Simulation summary

compound	space group	theory	remark	E_mix (ref. Al4GeO8 and Sc4GeO8, both C2/m) [meV per atom]
Sc2Al2GeO8	C2/m	DFT (r2SCAN)	doubtful: the cell and its end members may not have kept one structure	71.89